Simulation summary

PBEsol predicts that trigonal Al$_2$In$_2$NSb$_3$ [P3m1, no. 156] has a ΔE$_f$ of 0.14 eV per atom.
PBEsol gives trigonal C$_4$HfSi$_2$W [P3m1, no. 156] (remark: without LO-TO splitting) a highest optical phonon frequency at Γ of 747 1/cm.
PBEsol gives rhombohedral Cu$_3$GeZn$_2$ [R$\bar{3}$m, no. 166] a theoretical E$_g$ of 0.00 eV.
r2SCAN predicts that orthorhombic AuLuOS [Cmme, no. 67] has a volume per atom of 17.1 A^3/atom.
r2SCAN+rVV10 gives tetragonal Ge$_3$LaRu [I4mm, no. 107] a D(E) averaged from about 0.2 eV below to about 0.2 eV above E$_F$ of 0.370 states/eV per atom.
LDA gives cubic NSnV$_3$ [Pm$\bar{3}$m, no. 221] a bulk modulus of 230 GPa.
BEEF-vdW gives monoclinic Ag$_3$Ca$_2$Ga [Cm, no. 8] a D(E) averaged from about 0.2 eV below to about 0.2 eV above E$_F$ of 0.584 states/eV per atom.
DD-r2SCANH predicts that cubic Au$_3$Se$_4$V [P$\bar{4}$3m, no. 215] has a theoretical smallest direct gap of 1.549 eV.
AM05 predicts that trigonal ordered BeCd$_{0.5}$Zn$_{0.5}$S$_2$ [P3m1, no. 156] has a directionally averaged hole effective mass (harmonic mean) of 0.613 m_e.
PBEsol predicts that hexagonal GaIrZn [P$\bar{6}$2m, no. 189] has a ΔE$_f$ of -0.29 eV per atom.
rev-vdW-DF2 gives tetragonal Br$_5$Rb$_2$STa [I4mm, no. 107] a theoretical E$_g$ of 1.57 eV.
PBEsol gives rutile iridium oxide (+2% uniaxial strain along [100]) a λ$_e$-ph of 0.157 and an electronic mean free path at T = 300 K of 16.06 nm.